First-principles data

## SiH3(NEt2) adsorbed on amorphous Al2O3 with 7.2 OH per nm², coverage 0.90 per nm², intact
r2SCAN+rVV10 results
remark: one small patch, and a learned potential made the glass; the surface is metastable, as it has a lower form
slab deformation energy: 0.75 eV
adsorbate preparation energy: 0.37 eV
adsorbate-surface interaction energy E_int at the adsorbed geometry: -2.32 eV
adsorption energy contribution from nonlocal vdW correlation: -0.51 eV

## N2H4 adsorbed on an α-cristobalite SiO2(101) slab carrying 4.9 Si-CH3 per nm², coverage 0.61 per nm², intact
r2SCAN+rVV10 results
slab deformation energy: 0.04 eV
adsorbate preparation energy: 0.03 eV
adsorbate-surface interaction energy E_int at the adsorbed geometry: -0.48 eV
adsorption energy contribution from nonlocal vdW correlation: -0.19 eV
adsorption ΔZPE: 0.05 eV
largest harmonic wavenumber of the adsorbed species: 3532 cm-1

## Si2Cl6 adsorbed on fluorinated monoclinic HfO2(001) with 7.6 bridging F per nm², coverage 0.95 per nm², intact
r2SCAN+rVV10 results
remark: partly dissociated, with a bond stretched by over 18%; one of several forms of this termination; the surface is metastable, as it has a lower form
slab deformation energy: 1.37 eV
adsorbate preparation energy: 3.03 eV
adsorbate-surface interaction energy E_int at the adsorbed geometry: -6.44 eV
adsorption energy contribution from nonlocal vdW correlation: -0.77 eV

## CH3/Si(100)-p(2×2), clean surface with buckled dimers, coverage 0.85 per nm², intact
r2SCAN+rVV10 results
slab deformation energy: 0.50 eV
adsorbate preparation energy: 0.35 eV
adsorbate-surface interaction energy E_int at the adsorbed geometry: -3.96 eV
adsorption energy contribution from nonlocal vdW correlation: -0.10 eV
adsorption ΔZPE: 0.17 eV
largest harmonic wavenumber of the adsorbed species: 3112 cm-1

## Ru(EtCp)2 adsorbed on bare anatase TiO2(101), coverage 0.52 per nm², intact
r2SCAN+rVV10 results
slab deformation energy: 0.10 eV
adsorbate preparation energy: 0.09 eV
adsorbate-surface interaction energy E_int at the adsorbed geometry: -1.13 eV
adsorption energy contribution from nonlocal vdW correlation: -0.62 eV

## benzotriazole adsorbed on TiN(111), with a full layer of NH in the places of the next N, coverage 1.08 per nm², intact
r2SCAN+rVV10 results
remark: an idealized termination
slab deformation energy: 0.13 eV
adsorbate preparation energy: 0.03 eV
adsorbate-surface interaction energy E_int at the adsorbed geometry: -0.82 eV
adsorption energy contribution from nonlocal vdW correlation: -0.36 eV